First-principles data

formula & space group & functional & crystallographic density Dx [g/cm3] & signed distance to the hull of all other phases (positive above) [meV atom⁻¹] & cohesive energy (E_coh) [eV per atom] \\
\hline
Cs2Na2BeP2 & R-3m & r2SCAN meta-GGA & 2.77 & 72 & 2.46 \\